Simulation summary

- model 4 of the SiO2/Si(001) interface, Si atom (bonded to 2 O at 1.62 to 1.65 Å and 2 Si at 2.34 to 2.38 Å; 2.3 Å into the Si from the interface) in a stack: HSE06 (remark: one small model of the interface) intrinsic-atomic-orbital (IAO) charge of Si (ground state) 1.07 e
- Si2N2O on (001)-oriented Si, Si atom (bonded to 1 O at 1.64 Å and 3 N at 1.73 to 1.79 Å; 1.3 Å into the amorphous Si2N2O from the interface) in a stack: HSE06 (remark: one small model of the interface) intrinsic-atomic-orbital (IAO) charge of Si (ground state) 1.55 e
- amorphous ZrO2 film on amorphous SiO2, Si atom (bonded to 4 O at 1.58 to 1.64 Å; 5.3 Å into the amorphous SiO2 from the interface) in a stack: HSE06 (remark: one small model of the interface) intrinsic-atomic-orbital (IAO) charge of Si (ground state) 1.85 e
- HfO2/SiO2 gate stack on Si0.75Ge0.25(001) biaxially strained to Si, Si atom (bonded to 4 Si at 2.34 to 2.36 Å; 2.6 Å from the defect's centre; 7.2 Å into the Si0.75Ge0.25 from the Si0.75Ge0.25/SiO2 interface at the channel's lower face) at interstitial H (charge -1; 7.5 Å into the Si0.75Ge0.25 from the Si0.75Ge0.25/SiO2 interface at the channel's lower face) in a stack: HSE06 (remark: one small model of the interface; the alloy is an ordered stand-in) intrinsic-atomic-orbital (IAO) charge of Si (ground state) -0.01 e
- SiO2/4H-SiC (polar faces, model 3), Si atom (bonded to 3 C at 1.81 to 1.83 Å; 0.0 Å from the defect's centre; 1.0 Å into the 4H-SiC from the interface at the Si face (0001) of 4H-SiC) at a Si dangling bond (backed by three C) (charge +1; 1.0 Å into the 4H-SiC from the interface at the Si face (0001) of 4H-SiC) in a stack: HSE06 (remark: one small model of the interface) intrinsic-atomic-orbital (IAO) charge of Si (ground state) 1.17 e
- SiO2/Si3N4, Si atom (bonded to 4 N at 1.67 to 1.82 Å; 3.1 Å from the defect's centre; 6.9 Å into the amorphous Si3N4 from the interface) at an N vacancy (charge +1; 4.6 Å into the amorphous Si3N4 from the interface) in a stack: HSE06 (remark: one small model of the interface) intrinsic-atomic-orbital (IAO) charge of Si (ground state) 1.50 e
- SiO2 on Si0.75Ge0.25(001) pseudomorphic to Si, Si atom (bonded to 4 O at 1.59 to 1.61 Å; 6.1 Å into the amorphous SiO2 from the interface) in a stack: HSE06 (remark: one small model of the interface; the alloy is an ordered stand-in) intrinsic-atomic-orbital (IAO) charge of Si (ground state) 1.86 e
- HfO2/SiO2 on Si(110), Si atom (bonded to 4 O at 1.60 to 1.64 Å; 4.0 Å from the defect's centre; 1.4 Å into the amorphous SiO2 from the Si/SiO2 interface at the channel's upper face) at a Si dangling bond (backed by three Si, a centre of the Pb family) (charge 0; spin moment 1 μB; 0.9 Å into the Si from the Si/SiO2 interface at the channel's upper face) in a stack: HSE06 (remark: one small model of the interface) intrinsic-atomic-orbital (IAO) charge of Si (ground state) 1.79 e